Calculations on Sr2YScAg4Zn4 in C2/m (strained +2.25% in shear between [001] and [010]) with hybrid DFT (HSE06) yield an average DOS within approximately ±0.4 eV of the Fermi level of 0.639 states/eV per atom, a ΔE vs. the undeformed cell of 0.298 meV per atom and a τ_shear of 0.196 GPa.

Calculations on Mn3Pb3Se5Te in P3m1 with DFT (r2SCAN) yield an atomic volume of 25.4 Å³ per atom.

With DFT (PBEsol), we obtain for Rb2CuNiCl6 in P-3m1 an electron spin polarization in an energy window around EF of -16.31 % and a maximum atom-resolved spin moment of 1.283 μ_B.

With LAK, we obtain for NbVRu4Zn2 in P4/mmm (under uniaxial strain of +1% in the [110] direction) an average DOS within approximately ±0.2 eV of the Fermi level of 0.535 states/eV per atom.

With MACE-MPA-0 (machine-learned potential), we obtain for Cr7S8 in C2/m (remark: not the ground state; without LO-TO splitting) a maximum zone-center phonon frequency (no LO-TO splitting) of 273 cm^-1.

With DFT (r2SCAN), we obtain for FePdNi in I4mm a bulk elastic modulus of 188 GPa.

With PBEsol+DMFT, we obtain for MoCr4Mg in F-43m a calculated energy band gap of 0.00 eV.

Calculations on V3Se4 in P-1 (under uniaxial strain of +0.75% in the [100] direction) with MACE-MPA-0 (machine-learned potential) yield a ΔE vs. the undeformed cell of 0.366 meV per atom and a σ_uniaxial (tensile > 0) of 0.795 GPa.

Calculations on SrBi2O4 in C2/m (under 1 GPa) with r2SCAN+D3(BJ) yield an atomic volume of 17.3 Å³ per atom.

As measured, unstrained HfS3 (ZrSe3 type, P21/m) has an optical gap of 2.8 eV (optical absorption). Calculations on hafnium trisulphide in Cmcm ((010) plane strained biaxially by +2%, remaining dimensions unchanged) with HLE17 yield a calculated energy band gap of 1.60 eV.

Calculations on Cr6InSi in Pm-3 with r2SCAN+rVV10 yield an average DOS within approximately ±0.2 eV of the Fermi level of 0.608 states/eV per atom.

Calculations on LiIrSi2O6 in R3 with hybrid DFT (HSE06) yield a bulk elastic modulus of 232 GPa.

Calculations on Co2TiSi2 in I4/mmm with hybrid DFT (HSE06) (remark: doubtful: it includes the strain energy of another functional's geometry) yield a formation enthalpy of -0.46 eV atom⁻¹.

With DFT (PBEsol), we obtain for Hf2CAs in P63/mmc ((0001) in-plane biaxial strain of -1%) a calculated energy band gap of 0.00 eV.

With DFT (PBEsol), we obtain for Ta2Pd4Hg3 in C2/m an average DOS within approximately ±0.2 eV of the Fermi level of 0.619 states/eV per atom.

With DFT (r2SCAN), we obtain for AmCl2 in P21/c an atomic volume of 28.4 Å³ per atom.

As measured, Ca4Ti3O10 (Pbca) has a formation enthalpy of -5664.7 kJ/mol (298 K). With DFT (r2SCAN), we obtain for Ca4Ti3O10 in I4/mmm a formation enthalpy of -3.41 eV atom⁻¹.

Calculations on Zr6FeIn5 in Immm with hybrid DFT (HSE06) yield an average DOS within approximately ±0.4 eV of the Fermi level of 0.535 states/eV per atom, an electron spin polarization in an energy window around EF of 15.46 % and a maximum atom-resolved spin moment of 3.065 μ_B.

Calculations on K5AgO2Po in P4/mmm with PET-MAD-S 1.6 (machine-learned potential) yield a bulk elastic modulus of 23 GPa.

Calculations on SnNi3S4 in P-43m with DFT (LDA) yield a calculated energy band gap of 0.00 eV.

With DFT (r2SCAN), we obtain for SiC2N4 in Pn-3m ((111) in-plane biaxial strain of +3.6%) a median optical transition energy of 6.905 eV and an average in-plane normal stress (+ tensile, − compressive) of 2.661 GPa.

With hybrid DFT (HSE06), we obtain for BaTaP2 in R-3m an average DOS within approximately ±0.2 eV of the Fermi level of 0.484 states/eV per atom and an average Fermi velocity of 4.992 10⁵ m/s.

Calculations on BaSrZnLaTe4 in P2/m with DFT (PBEsol) yield an atomic volume of 33.6 Å³ per atom.

With HSE03, we obtain for caustic soda in R3m a calculated lowest direct band-gap energy E_dir of 5.023 eV.